Within r2SCAN meta-GGA, Sr6CdSn(BO3)6 (R-3) is found to have an occupation n_4d per Cd atom of 9.9, an occupied Cd 4d band centre relative to the VBM of -5.97 eV, an occupation n_5s per Sn atom of 0.6, an occupied Sn 5s band centre relative to the VBM of -7.67 eV, an occupation n_5p per Sn atom of 1.0 and an occupied Sn 5p band centre relative to the VBM of -5.19 eV.

Y6In2BO (Fm-3m) was studied in r2SCAN meta-GGA, where its occupation n_4d per Y atom equals 1.9, its band center ε_4d − EF of occupied Y states equals -1.97 eV, its occupation n_5s per In atom equals 1.2, its band center ε_5s − EF of occupied In states equals -5.61 eV, its occupation n_5p per In atom equals 2.6 and its band center ε_5p − EF of occupied In states equals -1.60 eV.

Within r²SCAN+rVV10, C6H7IN2S (P-1, #2) is found to have an occupation n_2p per C atom of 2.5, an occupied C 2p band centre relative to the VBM of -5.98 eV, an occupation n_1s per H atom of 0.6, an occupied H 1s band centre relative to the VBM of -7.37 eV, an occupation n_2p per N atom of 3.4 and an occupied N 2p band centre relative to the VBM of -6.90 eV.

Within r2SCAN meta-GGA, the silver selenide Ag4Se (I4/m, #87) is found to have an occupation n_4d per Ag atom of 9.9, a band center ε_4d − EF of occupied Ag states of -4.71 eV, an occupation n_4p per Se atom of 4.8 and a band center ε_4p − EF of occupied Se states of -3.78 eV.

La6SnBi2Te3 (C2/m) was studied in r²SCAN+rVV10, where its occupation n_5d per La atom equals 2.0, its occupation n_4f per La atom equals 0.2, its band center ε_4f − EF of occupied La states equals -1.88 eV, its occupation n_5s per Sn atom equals 1.3, its band center ε_5s − EF of occupied Sn states equals -6.87 eV and its occupation n_5p per Sn atom equals 3.0.

intermetallic Ti6ZnIn (Pm-3, #200) was studied in r2SCAN meta-GGA, where its occupation n_5p per In atom equals 2.9 and its band center ε_5p − EF of occupied In states equals -2.58 eV.

Within r2SCAN meta-GGA, the scandium titanium antimonide Sc4TiSb5 (I4/mmm, #139) is found to have an occupation n_3d per Sc atom of 1.8, a band center ε_3d − EF of occupied Sc states of -2.35 eV, an occupation n_3d per Ti atom of 2.8, a band center ε_3d − EF of occupied Ti states of -1.96 eV, an occupation n_5s per Sb atom of 1.6 and a band center ε_5s − EF of occupied Sb states of -9.57 eV.

the barium silver lead fluoride BaAg2PbF8 (I-4, #82) was studied in r2SCAN meta-GGA, where its occupation n_4d per Ag atom equals 9.9, its occupied Ag 4d band centre relative to the VBM equals -0.86 eV, its occupation n_5p per Ba atom equals 5.9, its occupied Ba 5p band centre relative to the VBM equals -10.45 eV, its occupation n_6s per Pb atom equals 0.9 and its occupied Pb 6s band centre relative to the VBM equals -8.13 eV.

the lanthanum rhodium palladium germanide La2RhPdGe4 (Amm2, #38) was studied in r2SCAN meta-GGA, where its occupation n_5d per La atom equals 2.1, its band center ε_5d − EF of occupied La states equals -2.42 eV, its occupation n_4f per La atom equals 0.2, its band center ε_4f − EF of occupied La states equals -1.71 eV, its occupation n_4d per Rh atom equals 8.3 and its band center ε_4d − EF of occupied Rh states equals -2.78 eV.

intermetallic TiVIn2 (P4/mmm, #123) was studied in r2SCAN meta-GGA, where its occupation n_3d per Ti atom equals 3.0, its band center ε_3d − EF of occupied Ti states equals -1.21 eV, its occupation n_3d per V atom equals 3.9, its band center ε_3d − EF of occupied V states equals -1.58 eV, its occupation n_5s per In atom equals 1.1 and its band center ε_5s − EF of occupied In states equals -6.39 eV.

Cu2NiSi (I-4m2) was studied in r2SCAN meta-GGA, where its occupation n_3d per Cu atom equals 9.7, its band center ε_3d − EF of occupied Cu states equals -3.71 eV, its occupation n_3d per Ni atom equals 9.0, its band center ε_3d − EF of occupied Ni states equals -2.08 eV, its occupation n_3p per Si atom equals 3.3 and its band center ε_3p − EF of occupied Si states equals -4.77 eV.

Within r²SCAN+rVV10, YbIF (P-62m, #189) is found to have an occupation n_2p per F atom of 5.6 and an occupied F 2p band centre relative to the VBM of -7.00 eV.